Task: estimate the RPBE//r²SCAN+rVV10 result for the reaction WCl4* → WCl3* + Cl* (further dissociation; following WCl5 → WCl4* + Cl*; the grafted W is bonded to four Mo of the surface) on bare Mo(110) surface (1.12 nm² cell) (remark: not checked against measurements; other bonds change too).
Answer: reaction energy -0.41 eV

Q: What does GGA-PBEsol give for the anatase modification of TiO2 ((100) film at -1% biaxial strain, space group Imma) (remark: not checked against measurements)?
A: The strain energy relative to the stress-free cell is 6.5 meV per formula unit and the mean in-plane stress (positive if tensile) is -3.1 GPa.

Q: What does ωB97M-V//ωB97X-D3(BJ) give for gaseous CCl2 (name: dichloromethylene)?
A: The C 2p share of the extra electron's orbital in the relaxed anion is 74 %, the Cl 3p share of the extra electron's orbital in the relaxed anion is 21 %, the share of the extra electron's orbital in the relaxed anion that lies outside the free atoms' occupied shells is 4 % and the root-mean-square radius of the extra electron's orbital in the relaxed anion is 1.5 Å.

Task: estimate the ωB97X-D3(BJ) result for gaseous NCl3⁻ (doublet, much stretched, anion of: nitrogen trichloride).
Answer: zero-point energy 0.127 eV

Task: estimate the DD-PBE0 on HSE06 geometries result for the (V_In + V_O) complex in IGZO (P2/m, No. 10) (Ga and Zn ordered in rows, charge 0, spin 1/2, on the In site with 6 O at a mean 2.19 Å and the O site with 3 In and 1 Zn at a mean 2.12 Å, about Cs symmetry, nucleus: Zn with 5 O at 1.97 to 2.20 Å, 2.02 Å from the atom with the most spin) (remark: the isotropic part lacks core polarization).
Answer: isotropic ⁶⁷Zn hyperfine coupling a -17.4 MHz and axial ⁶⁷Zn hyperfine coupling b (A∥ = a + 2b) 2.00 MHz

Task: estimate the PBEsol on HSE06 geometries result for the (Zn_Si + Cu_i) complex in silicon (charge 0, spin 1/2, about Cs symmetry).
Answer: net spin on all the Cu atoms 0.05 electrons, net spin on all the Si atoms 0.89 electrons and net spin on all the Zn atoms 0.07 electrons

Task: estimate the binary-encounter-Bethe (BEB) theory on Hartree-Fock orbitals with an ωB97M-V threshold result for gaseous PbOF2 (name: difluorooxolead) (remark: not checked against measurements; too low, as an outer core shell is left out).
Answer: total electron-impact ionization cross section at 100 eV 6.46 Å², total electron-impact ionization cross section at 200 eV 5.68 Å², total electron-impact ionization cross section at 500 eV 3.64 Å² and total electron-impact ionization cross section at 1000 eV 2.28 Å²

Q: What does PBE0-D3(BJ) on r²SCAN+rVV10 geometries give for the reaction B-O + H2O → B-OH + H-O of one molecule with one B-O bond in borosilicate glass with four B to 15 Si (modelled as Si30B8O72) (at one 1.37 Å bond picked for a low transition state, with the attacked B bonded to 3 O, and the leaving O to 1 B and 1 Si at an angle of 124° to the bond) (remark: the glass is a bond-switching model)?
A: The theoretical gap of the cell at Γ (before the molecule comes) is 8.24 eV, the theoretical gap of the cell at Γ (with the molecule beside it, before it reacts) is 7.83 eV, the theoretical gap of the cell at Γ (at the transition state) is 8.15 eV and the theoretical gap of the cell at Γ (in the product) is 8.25 eV.

Task: estimate the r²SCAN result for the point defect As_Sn in tetragonal rutile stannic oxide (in its lowest form at each charge) (remark: not checked against measurements).
Answer: lowest principal value of the elastic dipole (positive if it expands the crystal) (charge +1, Fermi level at the valence band top) -16.7 eV, middle principal value of the elastic dipole (positive if it expands the crystal) (charge +1, Fermi level at the valence band top) -15.6 eV and highest principal value of the elastic dipole (positive if it expands the crystal) (charge +1, Fermi level at the valence band top) -9.2 eV

Task: estimate the ωB97M-V/C-PCM//B3LYP-D4 result for the aqueous cleavage of the B-N bond of B(OH)2-NHBH2 (a cluster model of boron nitride) by HF with H3O⁺ (3 further explicit waters, etchant at 1 mol/L, its parts already together, associative path) (remark: this method missed its lab check; in ωB97M-V/SMD it lies below a neighboring minimum, so is no barrier from that side).
Answer: Gibbs energy of the second transition state relative to the separated reactants (H transfer, 25 °C) 39.9 kJ/mol

Task: estimate the a collision-limit estimate on CCSD(T)//PBE0-D3(BJ) result for the gas-phase reaction In(NEt2) → In + NEt2 (remark: not checked against measurements; spin-orbit coupling is treated only roughly).
Answer: log10 of an upper bound on the high-pressure rate constant in s⁻¹ (200 °C) -10.6, log10 of an upper bound on the high-pressure rate constant in s⁻¹ (300 °C) -5.9 and log10 of an upper bound on the high-pressure rate constant in s⁻¹ (400 °C) -2.6

Q: What does RPBE//rev-vdW-DF2 give for the reaction MoBr4* + SiCl3* → MoBr3* + SiBrCl3* on Mo/Si-terminated tetragonal MoSi2(110) (remark: close to its periodic image, so may depend on the cell's size; a much lower path may exist)?
A: The activation barrier from the separately adsorbed reactants is 1.29 eV.

Q: What does transition-state theory on rev-vdW-DF2//r²SCAN+rVV10 give for the reaction BuNH2 → C4H10N* + H* (by N-H scission; BuNH2 = butylamine) on pristine Cu(111) (0.88 nm² cell, gas at 10 Pa) (remark: this method missed its lab check on sticking probabilities)?
A: The log10 of the rate constant of the reaction from the adsorbed state in s⁻¹ (250 °C) is -0.3.

Task: estimate the r²SCAN with half a core hole result for an O atom (neighbours In at 2.05 Å (which has 4 O), In at 2.07 Å (6 O), In at 2.10 Å (5 O); 2.6 Å from the defect) at an O vacancy (charge 0; the missing O was bonded to 1 In, 1 Ga and 1 Zn; nearest metals Ga at 1.5 Å, Zn at 1.6 Å, In at 2.1 Å, In at 3.2 Å and In at 3.4 Å) in amorphous indium gallium zinc oxide with an atomic ratio of In:Ga:Zn = 4:2:3 (1 eV broadening, energy scale calibrated to ZnO's measured peak) (remark: such values missed their lab check; a learned potential made the glass).
Answer: onset of the O K-edge absorption (where the cross-section reaches 0.25 Mb) 530.98 eV, centroid of the O K-edge absorption (over 528 to 548 eV) 538.47 eV, peak energy of the O K-edge absorption (1st of 4 peaks) 532.7 eV, peak energy of the O K-edge absorption (2nd of 4 peaks) 535.5 eV, peak energy of the O K-edge absorption (3rd of 4 peaks) 537.8 eV and peak energy of the O K-edge absorption (4th of 4 peaks) 546.9 eV

Task: estimate the rev-vdW-DF2 result for the elementary step RuO(OH)* + H* → RuO* + H2O* on Ru(10-15) (remark: this method puts whole depositions too far uphill).
Answer: reaction energy (each species adsorbed separately) 0.37 eV

Q: What does ωB97M-V//ωB97X-D3(BJ) give for the gas-phase reaction between BCl3 and SiH2 yielding the insertion product BCl2SiH2Cl?
A: The reaction enthalpy at 298 K is -218.6 kJ/mol, the Gibbs energy of reaction at 100 °C and 1 bar is -166.6 kJ/mol, the Gibbs energy of reaction at 200 °C and 1 bar is -152.0 kJ/mol, the Gibbs energy of reaction at 300 °C and 1 bar is -137.5 kJ/mol and the Gibbs energy of reaction at 400 °C and 1 bar is -123.0 kJ/mol.

Task: estimate the transition-state theory on r²SCAN+rVV10 result for the reaction Ru(chd)(CO)3 → Ru(chd)(CO)2* + CO (Ru(chd)(CO)3 = tricarbonyl(1,3-cyclohexadiene)ruthenium) at a full inhibitor layer of butanal (bound by butanal → C4H8O*; 0.9 per nm²) on amorphous Si3N4 with surface densities of 4.3 NH2 and 4.3 NH per nm² (1.16 nm² cell, gas at 10 Pa) (remark: not checked against measurements; its edge-sharing tetrahedra may be unusually reactive; one patch of a glass that a learned potential made; the slab has a lower form; with estimated vibrations).
Answer: Arrhenius activation energy of desorption of the gaseous product (250 °C) 0.14 eV, log10 of the prefactor of desorption of the gaseous product in s⁻¹ (250 °C) 14.0 and log10 of the rate constant of desorption of the gaseous product in s⁻¹ (250 °C) 12.7

Task: estimate the DD-PBE0 on HSE06 geometries result for the point defect W_i in monoclinic hafnia (charge +1, spin 1/2, about C1 symmetry, nucleus: O with 4 Hf at 2.13 to 2.35 Å, 2.85 Å from the atom with the most spin).
Answer: isotropic ¹⁷O hyperfine coupling a -30.4 MHz, axial ¹⁷O hyperfine coupling b (A∥ = a + 2b) -6.63 MHz, quadrupole coupling eQVzz/h of ¹⁷O 0.60 MHz and net spin on the atom (in its Voronoi cell) 0.059 electrons

Q: What does LAK on r²SCAN geometries give for an O atom (bonded to 3 Ga at 1.87 to 1.98 Å) in amorphous In-Ga-Zn oxide (In:Ga:Zn = 2:2:1) (defect-free, quenched sample 2) (remark: such values missed their lab check; a learned potential made the glass)?
A: The quadrupole coupling C_Q of ¹⁷O is 5.87 MHz.

Task: estimate the HSE result for a C dangling bond back-bonded to three Si atoms near the SiO2/4H-SiC(11-20) interface (0.9 Å into the 4H-SiC from interface 2) (remark: one site in one model).
Answer: net spin moment (charge state 0) 1 μB, length of the C atom's shortest bond, to Si (charge state 0) 1.849 Å, intrinsic atomic orbital (IAO) charge of the C atom (charge state 0) -0.84 e and largest Hirshfeld spin of one atom, on C (charge state 0) 0.61 μB

Q: What does PBE0-D3(BJ)//ωB97X-D3(BJ) give for the electron-attachment-induced cleavage of vapor-phase MoClBr into neutral MoBr and the atomic chlorine anion (remark: not checked against measurements)?
A: The thermochemical threshold energy at 0 K is 0.34 eV.

Q: What does r²SCAN + harmonic transition-state theory give for a-HfO2/a-SiO2 interface with a nearby oxygen vacancy (0.3 Å into the amorphous HfO2 from interface 1, total charge +2, reaction: H in the O vacancy + H on a nearby anion → the vacancy + H2) (remark: one path at one site in one model; may include a change elsewhere in the stack; only H's modes are counted; no tunnelling; not checked against measurements)?
A: The kinetic isotope effect on the forward rate, hydrogen over deuterium (at 125 °C) is 2.6, the kinetic isotope effect on the forward rate, hydrogen over deuterium (at 400 °C) is 1.9, the kinetic isotope effect on the reverse rate, hydrogen over deuterium (at 125 °C) is 1.4 and the kinetic isotope effect on the reverse rate, hydrogen over deuterium (at 400 °C) is 1.6.

Task: estimate the RPBE//r²SCAN+rVV10 result for the reaction SiH2Cl2(g) → SiHCl2* + H* (dissociative adsorption; SiHCl2 goes to the Sn atom and H to the Ge atom) at neighbouring atoms of two dimers in one row (bare Ge and bare Sn) on clean Ge(001)-(2×1) surface (2.56 nm² cell) (remark: r2SCAN+rVV10 missed its lab check on barriers).
Answer: activation barrier (from the adsorbed state) 0.51 eV, transition-state energy (relative to the separated reactants) 0.84 eV, reverse barrier 1.04 eV and overall barrier (largest rise from any state to a later one) 0.84 eV

Task: estimate the GGA-PBEsol result for a single Rh adatom at an A step (with a square microfacet), with Ge in every second site of its edge, of Rh(111) (remark: the same calculation in r2SCAN+rVV10 missed its lab check on metal adatoms; the added element's arrangement is assumed; one such structure, met by chance).
Answer: adsorption energy from the free atom, once it has entered or rearranged the surface -6.802 eV

Q: What does RPBE//rev-vdW-DF2 give for the reaction BOCH(CH2N(CH3)2)(CH3)* → dmap* + B* on Ni(111) (dmap: 1-dimethylamino-2-propoxide) (remark: not checked against measurements)?
A: The reaction energy (each species adsorbed separately) is 1.71 eV.

Task: estimate the rev-vdW-DF2 result for Ni(dmap)2 adsorbed on Al/Ni-terminated NiAl(110) (dmap: 1-dimethylamino-2-propoxide) (remark: this method missed its lab check).
Answer: adsorption energy (negative if bound) -2.03 eV and formation energy (against Ni(s), CH4(g), H2O(g), NH3(g) and H2(g)) 7.79 eV

Q: What does HSE06 on r²SCAN geometries give for cubic SiC (3C, F-43m) with 3.12% of the carbon atoms replaced by antimony (1.5×10²¹ cm⁻³) (periodic array of neutral dopants, at the undoped r2SCAN lattice, no spin-orbit coupling) (remark: not checked against measurements)?
A: The Fermi level above the conduction band edge (undoped host with as many electrons in jellium) is 0.668 eV.

Task: estimate the rev-vdW-DF2 result for splitting of chemisorbed CH3C into adsorbed CH2C and a hydrogen adatom on Al-terminated θ-CuAl2(001) (remark: this method missed its lab check; the surface itself rearranges).
Answer: activation barrier from the adsorbed reactant 1.32 eV

Task: estimate the CCSD(T)//ωB97X-D3(BJ) result for the appearance of Br⁺ from gaseous GeBr4 under electron impact (co-products: GeBr3 + 2 e⁻) (remark: not checked against measurements).
Answer: thermochemical threshold energy at 0 K 14.76 eV

Task: estimate the LAK result for an interstitial H atom in a stack of amorphous Al2O3 between two W(110) electrodes, with 6.2 excess O atoms per nm² (1.2 Å from the electrode's outer plane at interface 1, 8.8×10¹³ per cm²) (remark: one site in one model; unstable Bader basins).
Answer: number of Bader electrons that the electrode gains from the defect -0.47 and Bader charge of the H atom -0.50 e

Task: estimate the HSE06 on r²SCAN geometries result for an O atom (bonded to 2 Ga and 2 Zn; 2.82 Å from the defect) at an O vacancy (charge +2; the missing O was bonded to 1 In and 2 Ga; nearest metals In at 2.0 Å, Ga at 2.6 Å, Ga at 2.7 Å, Zn at 3.1 Å and Zn at 3.3 Å) in amorphous indium gallium zinc oxide with an atomic ratio of In:Ga:Zn = 2:1:1 (remark: such values missed their lab check; a learned potential made the glass; the sign means little, as η is near 1).
Answer: quadrupole coupling C_Q of ¹⁷O 3.28 MHz

Q: What does HSE give for B on Ge's site in alpha-quartz GeO2 (P3121) (charge 0, spin 1/2, about C1 symmetry)?
A: The net spin on all the B atoms is 0.00 electrons, the net spin on all the Ge atoms is -0.01 electrons and the net spin on all the O atoms is 1.01 electrons.